* monoclinic Sn2GeSi (space group Cm), uniaxial strain ∥ [100]: +0.8%: GFN1-xTB (tight binding) energy relative to the unstrained cell 0.385 meV/atom, uniaxial stress, positive in tension 0.553 GPa
* tetragonal AlGaAs2 (space group P-4m2), (001) in-plane biaxial strain of -1.6%: HSE06@PBE computed band gap 1.88 eV
* Pt6TiSi2 (space group P-6), -2% biaxial strain in the (0001) plane: rSCAN volume 14.9 Å³ per atom
* monoclinic Au3In2Ag (space group C2/m): DFT-PBEsol volume 19.0 Å³ per atom
* SnWO5 (space group I4mm), at 6 GPa: DFT (LDA) computed band gap 2.22 eV
* TaNbAsP (space group Imm2), +3% biaxial strain in the (010) plane, other dimensions held: DFT-PBEsol mean distance to the nearest neighbour 2.589 Å, shortest distance from P to its first shell of neighbours 2.563 Å, longest distance from P to its first shell of neighbours 2.592 Å
* rhombohedral Ti3HfCN3 (space group R3m), (0001) in-plane biaxial strain of -1%: GFN1-xTB (tight binding) energy relative to the unstrained cell 2.009 meV/atom, mean in-plane stress, positive in tension -4.402 GPa
* WReTe4, ultrathin sheet: DFT (r2SCAN) density of states within about 0.2 eV of the Fermi level 0.306 states/eV per atom
* Sn2GeSiO8 (space group Cmmm), +2.4% uniaxial strain along [001], other dimensions held: MACE-MPA-0 (machine-learned potential) energy relative to the unstrained cell 7.349 meV/atom, uniaxial stress, positive in tension 9.017 GPa
* Sn3BiSb5Te12, sheet: PBE0@PBE computed band gap 1.48 eV
* cubic TiCrCo4 (space group F-43m): DFT-PBEsol density of states within about 0.2 eV of the Fermi level 1.534 states/eV per atom, spin polarisation near the Fermi level -9.33 %, largest spin moment on one atom 2.640 μB
* LaEuP2O8 (space group I-4m2), +1% biaxial strain in the (110) plane: PET-OMat-S (machine-learned potential) energy relative to the unstrained cell 1.225 meV/atom, mean in-plane stress, positive in tension 1.420 GPa